DFT results

a-In–Ga–Zn–O with cation ratio In:Ga:Zn = 2:1:2, O atom (bonded to 2 In, 1 Ga and 1 Zn; 3.87 Å from the defect) at an O vacancy holding one H (charge +1; as H on metal; the missing O was bonded to 3 In and 1 Ga; nearest metals Ga at 1.9 Å, In at 2.2 Å, In at 2.4 Å, In at 2.5 Å and Ga at 3.4 Å) by LAK on r2SCAN geometries (remark: such values missed their lab check; a learned potential made the glass) → ¹⁷O quadrupolar coupling constant C_Q 0.92 MHz
o-Hf₀.₅Zr₀.₅O₂(100)/a-SiO₂ heterostructure, Hf atom (bonded to 7 O at 2.04 to 2.29 Å; 2.5 Å from the defect's centre; 1.4 Å into the orthorhombic Hf0.5Zr0.5O2 from the interface) at an O vacancy (charge +2; 0.7 Å into the amorphous SiO2 from the interface) in a stack by HSE06 ΔSCF (remark: atoms' shifts narrowly missed their lab check; one small model of the interface; the alloy is an ordered stand-in; atoms move off their sites; the frozen core made Hf's shifts 21% too large in test molecules) → core-level Hf 4f binding-energy shift (relative to the mean line inside the orthorhombic Hf0.5Zr0.5O2 without the defect) 0.72 eV
GaN (gallium nitride), tungsten in an interstitial position, net spin 0 μB at charge +4 and 1 μB at charge +3, in a metastable form at charge +3 by HISS (remark: such values missed their lab check) → energy released on relaxing charge state +4 from the equilibrium geometry of charge state +3 to its own 0.99 eV, S (q = +4, from the q = +3 geometry) 34, effective phonon frequency ħΩ for charge state +4 in the +4/+3 configuration coordinate diagram 26 meV, energy released on relaxing charge state +3 from the equilibrium geometry of charge state +4 to its own 1.05 eV, S (q = +3, from the q = +4 geometry) 36, effective phonon frequency ħΩ for charge state +3 in the +4/+3 configuration coordinate diagram 26 meV
asymmetric 22.6° grain boundary (13 -11 3)/(7 13 -9) (Σ13) in CsCl-type RuAl by LAK + Landauer transport (remark: the same calculation in r2SCAN missed its lab check on pure metals' clean boundaries) → specific resistance (resistance × area) 1.34 fΩ m², mean electron reflectivity seen from the (13 -11 3) grain 64.6 %, mean electron reflectivity seen from the (7 13 -9) grain 64.7 %, Landauer conductance per unit area 0.4833 ×10¹⁵ S/m²
gaseous OsF3, name: osmium trifluoride by ωB97M-V//ωB97X-D3(BJ) (remark: not checked against measurements; includes a large, rough spin-orbit shift; not a one-electron transition, so may not be a spectrum's first strong band) → anion vertical detachment energy 2.99 eV
gas-phase reaction CH3CH(CH3)CH(CH3)CH3 → CH3C(CH3)C(CH3)CH3 + H2 by r2SCAN-D4//PBE0-D3(BJ) (remark: not checked against measurements) → reaction enthalpy at 298 K 110.2 kJ mol⁻¹
the 180° domain wall on (100) in polar orthorhombic (Pca21) HfO2, with the tetragonal pattern kept and the polar layers in register, strained across the polar axis by -1.5% along a and 0% along b by HSE06 on r2SCAN+rVV10 geometries (remark: not checked against measurements) → domain wall energy 219.6 mJ/m², domain-wall migration barrier for a one-step shift of the whole wall, with O staying in its cation tetrahedron 105.8 mJ/m²
CrB-type YSi by PBEsol + Boltzmann transport (remark: the same calculation in r2SCAN missed its lab check) → electron-phonon resistivity at 673 K along [100] 163 μΩ-cm, electron-phonon resistivity at 673 K along [010] 86.6 μΩ-cm, phonon-limited electrical resistivity along c at 673 K 27.5 μΩ-cm, ρph,avg at 673 K (average over directions) 55.6 μΩ-cm
one bromine atom replacing a host atom 1.9 Å beneath the (0001) face of ferromagnetic cobalt by RPBE on rescaled rev-vdW-DF2 geometries (remark: the same calculation in rev-vdW-DF2 missed its lab check on pure metals) → ΔE_sub for μ(Br) = E(HBr gas) − ½ E(H₂ gas) and μ(Co) = E(FM solid Co) 3.90 eV, ΔE_seg (this site minus the equivalent site at 4.0 Å depth) 0.25 eV
TaC (tantalum carbide) [Fm-3m], interstitial fluorine diffusion, at rest F takes a site of C and pushes that atom out, under 1 bar each of HF and H2, as if the solution stayed dilute and no compound formed by r2SCAN+rVV10 + harmonic transition-state theory on rescaled r2SCAN geometries and vibrations (remark: not checked against measurements; one saddle of the network is mostly a move of host atoms, with an assumed prefactor) → log₁₀ of the permeability Φ (atoms m⁻¹ s⁻¹) at 100 °C -70.7, log₁₀ of the permeability Φ (atoms m⁻¹ s⁻¹) at 400 °C -31.4, log₁₀ of the permeability Φ (atoms m⁻¹ s⁻¹) at 800 °C -13.1
thermal ALD of molybdenum on Mo(110) with MoO₂Br₂ as the precursor, followed by CH₃CH₂I and then H₂, doses: 10 Pa for 2 s then 100 Pa for 10 s then 100 Pa for 10 s, with 5 s purges by a mean-field microkinetic model on r2SCAN+rVV10//rev-vdW-DF2 (worse than guessing on published processes) (remark: this model missed its lab check; saturation is unsure, as dense layers rebuild the surface; no growth of Mo; that may be false, as this functional puts deposition too far uphill) → net growth per cycle (GPC) of Mo at 200 °C 0.00 atoms/nm², net growth per cycle (GPC) of Mo at 300 °C 0.00 atoms/nm²
substrate-free film of 8 cation layers cut parallel to (001) from crystalline GeO₂ of the α-PbO₂ structure type (Pbcn), indexed on a 4.3 × 5.3 × 4.8 Å cell, bare by r2SCAN on r2SCAN+rVV10 geometries (remark: not checked against measurements) → surface energy per unit area (mean of both faces) 1.6 J m-2, total energy referenced to the bulk rutile structure (space group P42/mnm) 389.8 meV per cation, ΔE_bulk of the parent crystal vs. rutile (P42/mnm) 108.8 meV per cation, abs(E_vac(top face) − E_vac(bottom face)) 0.00 eV